First-principles data

La2SeO (P4/mmm) by r²SCAN -> mean atomic volume 23.5 Å3/atom
Ag2Na4Rb2SO3 (Pm, monoclinic) by HSE (remark: doubtful: the cell and its end members may not have kept one structure) -> ΔE_mix vs. Pnnm RbNa2AgO2 and Pnnm RbNa2AgS2 16.34 meV atom⁻¹